DFT results

chlorine-passivated germanium (110) surface, reaction SiH4(g) + Cl* → H* + SiH3Cl(g) (exchange with a surface group; the two bonds swap partners) at a surface Ge atom, 1.36 nm² cell by r2SCAN+rVV10 (remark: not checked against measurements; includes the strain of a crowded layer) → E_ads before reaction (negative = bound) -0.20 eV, E(separated products) − E(separated reactants) -0.62 eV, reaction energy from separated reactants to adsorbed products, before desorption -0.88 eV, E_des (product) 0.25 eV
one Si atom filling a single Ni vacancy 0.2 Å beneath the Al/Ni-terminated (110) facet of NiAl by r2SCAN+rVV10 on rescaled rev-vdW-DF2 geometries (remark: the same calculation in rev-vdW-DF2 missed its lab check on pure metals) → ΔE for host + Si(s) → host with Si replacing one Ni + Ni(s, ferromagnetic) 0.73 eV, segregation energy relative to the equivalent site 4.2 Å below the surface (negative if this site is favored) -1.49 eV
MnCl₂ in its bulk form [R-3m], etch reaction MnCl2(s) + Hhfac(g) → MnCl(hfac)(g) + HCl(g) by ωB97M-V//r2SCAN+rVV10 (remark: only r2SCAN+rVV10 has a lab check's verdict) → overall energy of reaction per atom etched 2.23 eV
zinc-blende GaSb [F-43m, no. 216], F dopant on a Sb site, neutral, F relaxed off the site, like an interstitial beside a vacancy, 1e20 defects/cm³ by HSE06 (partly with r2SCAN force constants) + T-matrix and Boltzmann transport (remark: the same calculation in r2SCAN missed its lab check; from a small supercell, whose images affect the defect strongly) → average inverse phonon lifetime due to defects at 0.5 THz 0.32 ns⁻¹, average inverse phonon lifetime due to defects at 1 THz 7.1 ns⁻¹, average inverse phonon lifetime due to defects at 1.5 THz 52 ns⁻¹, average inverse phonon lifetime due to defects at 2 THz 82 ns⁻¹, average inverse phonon lifetime due to defects at 3 THz 120 ns⁻¹
interstitial Ru in amorphous In₂O₃, charge +4, Fermi level at mid-gap, mean over cells' lowest sites by r2SCAN+rVV10 on r2SCAN geometries (remark: not checked against measurements; a learned potential made the glass; charge or spin leaves the guest in some cells; an electronic state is unsure) → E_sol vs. bulk Ru -2.22 eV, solution energy with a gas-phase Ru atom as reference -8.89 eV
H/Si(111) at a coverage of one H on every top-layer Si atom, etch step (*Si)SiHF2 + HCl(g) → *SiH + SiHClF2(g) (HCl breaking the last Si-Si back bond), 1.15 nm² cell by rev-vdW-DF2//r2SCAN+rVV10 (remark: r2SCAN+rVV10 missed its lab check on barriers) → E(TS) − E(adsorbed reactants) 1.31 eV, ΔETS vs. isolated reactants 1.11 eV, activation energy of the reverse reaction starting from the adsorbed products 2.04 eV
isolated system of one neutral neon atom and one neutral magnesium atom, lowest electronic state found, relative to the separate atoms by scalar-relativistic MP2 (remark: not checked against measurements) → interatomic potential at 1.4 Å 5.015 eV, interatomic potential at 1.5 Å 3.378 eV, interatomic potential at 1.6 Å 2.372 eV, interatomic potential at 1.8 Å 1.323 eV, interatomic potential at 2 Å 0.831 eV, interatomic potential at 2.2 Å 0.548 eV
gas-phase reaction SnCl2(NH2)2 → SnCl(NH2)2 + Cl by PBE0-D3(BJ) → bond dissociation enthalpy at 298 K 362.5 kJ/mol, entropy of reaction, ΔS_rxn (T = 298 K, P = 1 bar) 145 J/(mol K)